ordered W₀.₆Mo₀.₄S₂, neutral vacant S site (site 4 of 5) in a sheet, 30-atom cell
functional: HSE06 hybrid DFT
E_vac − E_VBM: 6.1 eV

stishovite (SiO2) in P42/mnm, (100) surface, 8.4 Å film
functional: DFT-LDA
E_vac − E_VBM: 8.9 eV
measured: SiO2 (amorphous): ionisation energy = 9.4 eV